* gaseous Hf(NMe2)3(OiPr)⁺, doublet, cation of: tris(dimethylamido)(isopropoxo)hafnium: ωB97X-D3(BJ) ZPVE 9.354 eV
* gaseous N2, name: nitrogen: ωB97X-D3(BJ) ZPVE 0.155 eV, harmonic wavenumber (ω_e) 2493 cm⁻¹
* gaseous RuEt⁻, triplet, anion of: ethylruthenium: ωB97X-D3(BJ) ZPVE 1.705 eV, smallest harmonic wavenumber 194 cm⁻¹, highest harmonic vibrational frequency 3097 cm⁻¹
* gaseous AlMe2(OPh)⁻, doublet, anion of: dimethyl(phenoxo)aluminium: ωB97X-D3(BJ) ZPVE 4.494 eV
* gaseous Pd(O2CH)2, name: bis(formato)palladium: ωB97X-D3(BJ) ZPVE 1.332 eV
* gaseous SiH2(OEt)2⁺, doublet, cation of: diethoxysilane: ωB97X-D3(BJ) ZPVE 4.238 eV
* gaseous Y(MeCp)⁻, doublet, anion of: (methylcyclopentadienyl)yttrium: ωB97X-D3(BJ) ZPVE 2.990 eV
* gaseous SeMe(CF3), name: methyl(trifluoromethyl)selenium: ωB97X-D3(BJ) ZPVE 1.424 eV
* gaseous SiFClI⁻, singlet, anion of: chlorofluoroiodosilyl radical: ωB97X-D3(BJ) ZPVE 0.123 eV
* gaseous Mo(O)H⁺, triplet, cation of: hydridooxomolybdenum: ωB97X-D3(BJ) ZPVE 0.228 eV
* gaseous EtPO3H2⁺, doublet, cation of: ethylphosphonic acid: ωB97X-D3(BJ) ZPVE 2.712 eV
* gaseous LaMe2⁻, singlet, anion of: dimethyllanthanum: ωB97X-D3(BJ) ZPVE 1.775 eV
* gaseous TeEt2⁻, doublet, in loosely held pieces, anion of: diethyltellurium: ωB97X-D3(BJ) (remark: the ion is at best metastable) ZPVE 3.413 eV
* gaseous Se2⁻, doublet, anion of: diselenium: ωB97X-D3(BJ) ZPVE 0.022 eV, harmonic wavenumber (ω_e) 357 cm⁻¹
* gaseous Ga(NH3), name: amminegallium: ωB97X-D3(BJ) ZPVE 0.974 eV, smallest harmonic wavenumber 181 cm⁻¹, highest harmonic vibrational frequency 3636 cm⁻¹
* gaseous GaMe(iPr)⁺, singlet, cation of: isopropyl(methyl)gallium: ωB97X-D3(BJ) ZPVE 3.536 eV
* gaseous MgCpH⁻, doublet, anion of: (cyclopentadienyl)hydridomagnesium: ωB97X-D3(BJ) (remark: more diffuse functions might bind the anion more; the ion is at best metastable) ZPVE 2.366 eV
* gaseous Zn(NMe2)⁺, triplet, cation of: (dimethylamido)zinc: ωB97X-D3(BJ) ZPVE 2.179 eV
* gaseous Si(vinyl)F2⁺, singlet, cation of: difluoro(vinyl)silicon: ωB97X-D3(BJ) ZPVE 1.351 eV, smallest harmonic wavenumber 99 cm⁻¹, highest harmonic vibrational frequency 3258 cm⁻¹
* gaseous Ti(OMe)2⁻, doublet, anion of: dimethoxotitanium: ωB97X-D3(BJ) ZPVE 2.221 eV
* gaseous InF2⁻, singlet, anion of: indium difluoride: ωB97X-D3(BJ) ZPVE 0.062 eV
* gaseous Al(NMe2)3⁺, doublet, cation of: tris(dimethylamido)aluminium: ωB97X-D3(BJ) ZPVE 6.750 eV
* gaseous SiHFI⁺, singlet, cation of: fluoroiodosilyl radical: ωB97X-D3(BJ) ZPVE 0.335 eV
* gaseous CoCl2(AsH3)⁺, quintet, cation of: (arsine)dichlorocobalt: ωB97X-D3(BJ) (remark: a ground state's spin is unsure) ZPVE 0.756 eV, highest harmonic vibrational frequency 2396 cm⁻¹
* gaseous Si(NMe2)3(OMe), name: tris(dimethylamino)(methoxy)silane: ωB97X-D3(BJ) ZPVE 8.003 eV
* gaseous WCl5(C2H4), name: pentachloro(ethylene)tungsten: ωB97X-D3(BJ) ZPVE 1.687 eV
* gaseous ZrH4, name: zirconium tetrahydride: ωB97X-D3(BJ) ZPVE 0.604 eV, smallest harmonic wavenumber 535 cm⁻¹, highest harmonic vibrational frequency 1784 cm⁻¹
* gaseous Ir(NO)⁺, doublet, cation of: nitrosyliridium: ωB97X-D3(BJ) ZPVE 0.212 eV
* gaseous 1-C4H8⁺, doublet, cation of: 1-butene: ωB97X-D3(BJ) ZPVE 2.879 eV
* gaseous WO2(NMe2)2⁺, doublet, cation of: bis(dimethylamido)dioxotungsten: ωB97X-D3(BJ) ZPVE 4.628 eV
* gaseous PhNHMe⁺, doublet, cation of: N-methylaniline: ωB97X-D3(BJ) ZPVE 4.004 eV
* gaseous Si(OMe)3(O2CH)⁺, doublet, cation of: (formato)trimethoxysilane: ωB97X-D3(BJ) ZPVE 4.200 eV